DFT results

Na₂MgIBr₃ (Immm, no. 71), under 1.5 GPa
functional: SCAN0
calculated lowest direct bandgap: 5.783 eV
median optical excitation energy: 9.962 eV